Computed values

In$_{2}$O$_{3}$ in the amorphous state, O atom (bonded to 4 In; 3.11 Å from the defect) at an O vacancy holding one H (charge +1; as H on metal; the missing O was bonded to 4 In; nearest metals In at 2.0 Å, In at 2.5 Å, In at 2.6 Å, In at 3.0 Å and In at 3.7 Å); DFT-r2SCAN (remark: such values missed their lab check; a learned potential made the glass; the sign means little, as η is near 1); quadrupole coupling C_Q of ¹⁷O: -3.10 MHz; field-gradient asymmetry η: 0.95
wurtzite AlN (P6$_{3}$mc), nitrogen self-interstitial ($\mathrm{N_{i}}$), ground-state structure at each charge state q; DFT-r2SCAN (remark: not checked against measurements); lowest principal value of the elastic dipole (positive if it expands the crystal) (charge 0): 11.3 eV; middle principal value of the elastic dipole (positive if it expands the crystal) (charge 0): 11.8 eV; highest principal value of the elastic dipole (positive if it expands the crystal) (charge 0): 20.6 eV
amorphous GeS2, reaction Ge-S + H2O → Ge-OH + H-S of one molecule with one Ge-S bond, at one 2.15 Å bond picked for a low transition state, with the attacked Ge bonded to 3 S, and the leaving S to 2 Ge at an angle of 105° to the bond; PBE0-D3(BJ) on r²SCAN+rVV10 geometries (remark: the same calculation in r2SCAN+rVV10 missed its lab check on reaction energies; a learned potential made the glass; the attacked bond doesn't fully break); reaction energy (from the free gas and the empty glass, negative if favourable): -0.75 eV
OH-terminated amorphous SiO$_{2}$ (4.1 OH nm⁻²), reaction O-H* + SiH2(NEt2)2 → O-SiH(NEt2)2* + H2 (first ligand exchange), periodic cell with a 1.45 nm² cross section; r²SCAN+rVV10 (remark: one patch of a glass that a learned potential made); zero-point correction to the activation barrier (from the adsorbed state): -0.10 eV; zero-point correction to the transition-state energy (relative to the separated reactants): -0.08 eV; zero-point correction to the adsorption energy before reaction: 0.02 eV; zero-point correction to the reaction energy (from the separated reactants to the separated products): -0.20 eV
amorphous Ga-Zn mixed oxide with a molar Ga-to-Zn ratio of 1:5, O atom (bonded to 3 Zn; 3.08 Å from the defect) at interstitial H (charge -1; as H on metal; nearest metals Zn at 1.6 Å, Zn at 1.8 Å, Zn at 1.9 Å, Zn at 3.3 Å and Zn at 3.4 Å); LAK on r²SCAN geometries (remark: such values missed their lab check; a learned potential made the glass; usually not the lowest form at this charge); quadrupole coupling C_Q of ¹⁷O: 4.17 MHz
bare (100) face of TiN, reaction [C6H6N]* + HfCl4 → Cl* + [C6H6N]HfCl3 at a full inhibitor layer of aniline (bound by aniline → C6H6N* + ½ H2; 4.5 per nm²), lateral cell area: 1.78 nm²; r²SCAN+rVV10 (remark: not checked against measurements; from a constrained structure, not a true saddle; the constraint may raise the top); transition-state energy (relative to the separated reactants): 1.01 eV; activation barrier (from the adsorbed state): 1.40 eV
atomic H adsorbed on bare α-Al2O3(0001), coverage 0.73 per nm²; HSE06-D3//r²SCAN+rVV10 (remark: not checked against measurements); adsorption energy (negative if bound): -1.14 eV; adsorption energy (against half a free H2 molecule): 1.13 eV
m-HfO$_{2}$, sulfur replacing oxygen (SO), charge +3, spin 1/2, on the O site with 3 Hf at a mean 2.08 Å, about C1 symmetry, nucleus: S with 2 O at 1.70 to 1.98 Å and 3 Hf at 2.49 to 2.84 Å, part of the defect and with the most spin; DFT-HSE06 (remark: this charge is never the stable one; the sign means little, as η is near 1); quadrupole coupling eQVzz/h of ³³S: -51.2 MHz; field-gradient asymmetry η: 0.95